low-density a-InGaZnO4 model with ρ = 5.53 g·cm⁻³, O atom (bonded to 3 In and 1 Zn; 2.75 Å from the defect) at an O vacancy holding one H (charge -1; as H on metal; the missing O was bonded to 2 In and 1 Zn; nearest metals In at 2.0 Å, In at 2.1 Å, Zn at 2.7 Å, Zn at 3.5 Å and In at 3.6 Å) / r2SCAN meta-GGA (remark: not checked against measurements; a learned potential made the glass; it may ionize in a larger cell; metals trap two of the electrons, and in HSE06 such forms are almost never as stable as charge +1; without the cell's charged background, about 0.2 eV higher per unit of positive charge; with the core hole its sign may differ) / O 1s binding energy shift without final-state effects, relative to the O average in the defect-free film -0.17 eV / change in the atom's initial-state O 1s binding energy on introducing the defect 0.03 eV